Simulation summary

amorphous indium gallium zinc oxide with an atomic ratio of In:Ga:Zn = 4:2:3, O atom (bonded to 2 In and 2 Zn; 2.66 Å from the defect) at interstitial H (charge -1; as H on metal; nearest metals In at 1.9 Å, In at 1.9 Å, Ga at 2.8 Å, Ga at 2.9 Å and In at 3.2 Å) by DFT-r2SCAN (remark: such values missed their lab check; a learned potential made the glass; usually not the lowest form at this charge) -> electric quadrupole coupling constant C_Q of the O-17 nucleus 2.59 MHz, asymmetry parameter η of the electric field gradient tensor 0.18
aluminium antimonide, Sb-site H by r2SCAN+rVV10 -> nearest-neighbour H–Al distance, charge state -2 1.68 angstrom, off-center displacement of H (charge state -2) 1.34 angstrom
second transition state in the aqueous cleavage of the Hf-N bond of Hf(OH)3-NHHf(OH)3 (a cluster model of the oxidised surface of a nitride of Hf) by H2O2 (keeping its O-O bond), 3 further explicit waters, etchant at 1 mol/L, a path on which the metal first binds the new group; at this point: Hf-O forms and H transfer by ωB97M-V/SMD//B3LYP-D4 -> Wiberg bond index (WBI) for the Hf-N bond to the departing group 0.38, IAO charge on the central Hf atom 1.66 e, charge of the departing N atom in the intrinsic atomic orbital basis -0.98 e, bond order (Wiberg) of the nascent Hf–O bond 0.43
Al(CH₃CH(CH₃)O)(CH₃)(ad) → Al(CH₃)(ad) + CH₃CH(CH₃)O(ad) on γ-TiAl(110) (Al termination) by rev-vdW-DF2 (remark: this method puts whole depositions too far uphill) -> ΔE of reaction with adsorbates at infinite separation 0.19 eV
bare Cu(111) surface, F atom (bonded to C; one of 3 alike) of intact adsorbed CF3, adsorbate coverage of 1.14 per nm² by r2SCAN+rVV10 -> F-C bond distance 1.37 angstrom, Δz above the uppermost heavy atom of the adsorbate-free surface 2.6 angstrom
h-BN-like Al₀.₆₇Sc₀.₃₃N with 8.33% Gd substitution on the cation sublattice, layers constrained to be planar, fully relaxed, single Al₂₈Sc₁₆Gd₄N₄₈ SQS by DFT-PBEsol (remark: not checked against measurements) -> a-axis lattice parameter 3.494 angstrom, c-axis lattice parameter 4.378 angstrom
gaseous MoF2Cl4⁺, doublet, cation of: tetrachlorodifluoromolybdenum by ωB97X-D3(BJ) -> zero-point energy EZP 0.292 eV, lowest harmonic vibrational frequency 58 1/cm, highest harmonic vibrational frequency 771 1/cm
amorphous indium gallium zinc oxide with an atomic ratio of In:Ga:Zn = 3:1:1, In atom (bonded to 5 O at 2.05 to 2.28 Å), pristine structure from quench run 3 by HSE06 on r2SCAN geometries (remark: such values missed their lab check, which had only other elements; a learned potential made the glass; the sign means little, as η is near 1) -> C_Q(¹¹⁵In) -243 MHz